cubic WN2 (space group Fd-3m, no. 227) (+4.5% [001] uniaxial strain) was studied in GGA-PBE (remark: doubtful), where its static dielectric constant equals 34.

Within PBE+D3(BJ), CrBr2 (space group P42/mnm) is found to have a maximum site-projected spin moment of 3.690 μB.

trigonal CdAl2SnO6 (space group P-3m1, no. 164) was studied in rev-vdW-DF2, where its softest optical mode frequency at q = 0 (negative if unstable) equals 53.16 1/cm.

SiGe (space group Ama2) (+1.5% shear strain between [001] and [010]) was studied in GW (G0W0@PBE), where its calculated minimum direct band gap equals 0.830 eV.

trigonal GaAlNP (space group P3m1, no. 156) (pressure: 1.5 GPa) was studied in PET-OMat-S (machine-learned potential), where its softest optical mode frequency at q = 0 (negative if unstable) equals 72.01 1/cm.

Li2TaNbS6 (space group R3) was studied in HSE06@PBE, where its calculated minimum direct band gap equals 2.193 eV.

trigonal HgZnSSe (space group P3m1, no. 156) (-4.5% (0001) biaxial strain) was studied in Stillinger-Weber (force field), where its strain energy per atom equals 31.26 meV/atom and its mean in-plane normal stress in the tension-positive convention equals -4.529 GPa.

rhombohedral Li2SbNbO6 (space group R-3, no. 148) (+2% uniaxial deformation along [11-20], cell otherwise fixed) was studied in PW91, where its calculated minimum direct band gap equals 3.214 eV.

Within DFT-LDA, trigonal ScGe2SbSe5 (space group P3m1, no. 156) is found to have a calculated VBM–CBM gap of 0.6 eV.

Si3C2Ge (space group Imm2) (-1% biaxial strain in the (001) plane) was studied in r²SCAN, where its d_max from Si to its first coordination shell equals 1.932 Å and its (001) out-of-plane strain equals 0.724 %.

Experimentally, SiC (6H, P63mc) has a hole mass of 1 m_e (single overall value). Within MS2, 2H-SiC (space group P63mc, no. 186) is found to have a hole eff. mass (directional harmonic avg.) of 0.691 m_e.

Within GGA-PBEsol, Sc2In2GaN5 (space group R3m) is found to have a softest optical mode frequency at q = 0 (negative if unstable) of 85.80 1/cm.